- molybdenite (MoS₂) in P6₃/mmc, tin substitutional on molybdenum: r2SCAN+rVV10 (remark: this charge state isn't settled) distance from the Sn atom to its nearest neighbour, S (charge 0) 2.52 Å, displacement of the Sn atom from the lattice site (charge 0) 0.04 Å